Calculated properties

a-InGaZnO (In:Ga:Zn = 1:3:6), O atom (bonded to 1 In and 2 Ga; 3.40 Å from the defect) at an O vacancy with one H 3.7 Å away (charge -1; as H on metal; the missing O was bonded to 1 Ga and 3 Zn; the metals nearest to the vacant site are Ga at 1.3 Å, Ga at 1.7 Å, Zn at 2.3 Å, Zn at 3.3 Å and Zn at 3.4 Å) | HSE06 on r2SCAN geometries (remark: such values missed their lab check; a learned potential made the glass; metals trap two of the electrons, and in HSE06 such forms are almost never as stable as charge +1) | quadrupole coupling C_Q of ¹⁷O: 5.37 MHz
atomic O on the Mo/Si-terminated tetragonal MoSi2(110) surface, the most weakly bound atom of an adsorbed layer of 9.3 O atoms/nm² (5 per cell), with the others left on the surface, most stable site | rev-vdW-DF2 | vibrational frequency of O in the fixed host (lowest of three modes): 420 cm⁻¹ | vibrational frequency of O in the fixed host (middle of three modes): 474 cm⁻¹ | vibrational frequency of O in the fixed host (highest of three modes): 602 cm⁻¹
interstitial H in amorphous In-Sn oxide (In:Sn = 5:1) | r2SCAN + transition-state theory (remark: a learned potential made the glass; the activation energy is too high, to judge by measurements on In-Ga-Zn oxides) | standard deviation over samples of the activation energy of the defect's diffusivity (charge +1, 100 to 400 °C): 0.12 eV
GaF3(01-12) slab at its fivefold-coordinated site, reaction Ga* + 3 F* + DME(g) → Ga vacancy + GaF3(DME)(g) (DME = 1,2-dimethoxyethane) at a top Ga atom (originally bonded to 5 F), cell area 2.01 nm² | ωB97M-V//r2SCAN+rVV10 (remark: not checked against measurements) | overall reaction energy per atom removed: 3.02 eV